{"formula": "one HF molecule on free-standing monolayer 1H-MoS2 with two S vacancies, one in each face at the closest possible separation", "case": "in its physisorption well", "xc": "r2SCAN+rVV10", "remark": "the molecule can also react with the sheet", "largest displacement of an atom of the sheet [Å]": 0.01, "net spin moment [μB]": 0.00}